[DFT-r2SCAN] L12 HfPt3 (Pm-3m): enthalpy of formation = -1.1 eV atom⁻¹; vs measured: HfPt3 (P63/mmc): formation enthalpy -513 kJ/mol (298 K)